Simulation summary

Calculations on PtGeTe (space group P2$_1$3) with DFT-r2SCAN yield an atomic volume of 20.8 Å³ per atom.